DFT results

ordered Cu2Te0.5Se2.5 (space group I4/m, No. 87) was studied in r²SCAN, where its bulk modulus equals 85 GPa.

Within PET-OMat-S (machine-learned potential), MgPt2ScSr (space group I-4m2, No. 119) (on the lattice of SrMgTiPt2) (remark: without LO-TO splitting) is found to have a highest zone-center phonon frequency of 315 cm-1.

Within LDA (VWN), AsCaRh (space group P-6m2, No. 187) is found to have a computed band gap of 0.00 eV.

NbRu (space group Cmmm, No. 65) was studied in HSE06, where its density of states within about 0.4 eV of the Fermi level equals 0.709 states/eV per atom and its highest zone-centre vibration of the computed cell equals 244.5 cm⁻¹.